First-principles data

When La2Y4SnSiC2 (space group I4/mmm) is calculated with HSE, the volume is 24.4 Å³/atom. When CsCl-type RhIn is calculated with r²SCAN, the calculated band gap is 0.00 eV. We ran GGA-PBEsol on TiNb$_3$ (space group P4/nmm, no. 129) (remark: without LO-TO splitting) and found that its highest zone-center phonon frequency is 229 cm-1. When Ba$_2$SrIn$_3$Sn$_3$H$_3$ (space group R3, no. 146) is calculated with PBE0+SOC, the calculated band gap is 1.26 eV. We ran SevenNet-l3i5+D3(BJ) (machine-learned potential) on LiTeO$_3$F (space group C2/m, no. 12) (remark: doubtful: it relaxed to a cell whose proportions differ from the given one's by over 8%; without LO-TO splitting) and found that its highest zone-center phonon frequency is 846 cm-1. When NbRh$_2$Pt (space group P4/mmm, no. 123) is calculated with r²SCAN, the resistivity times mean free path, ρλ (in the basal plane) is 9.846 10⁻¹⁶ Ω m² and the resistivity times mean free path, ρλ (along c) is 10.98 10⁻¹⁶ Ω m². When BaMgAl (space group I4/mmm) (-1% uniaxial strain along [110]) is calculated with HSE, the volume is 32.0 Å³/atom. When HfZn3 (space group Pm-3m) is calculated with GGA-PBEsol, the volume is 15.7 Å³/atom. We ran MGGAC on ZnSiSbAs (space group I2$_1$2$_1$2$_1$, no. 24) and found that its calculated band gap is 1.25 eV. We ran vdW-DF-cx on YScGe (space group P4/nmm) and found that its density of states within about 0.2 eV of the Fermi level is 1.026 states/eV per atom. When Li2H6PtO6 (space group P-3) (-1.5% biaxial strain in the (0001) plane) is calculated with MACE-MPA-0+D3(BJ) (machine-learned potential), the volume is 7.3 Å³/atom. When Cs$_2$Li$_2$ThO$_4$ (space group C2/m, no. 12) is calculated with GGA-PBEsol, the bulk modulus is 52 GPa.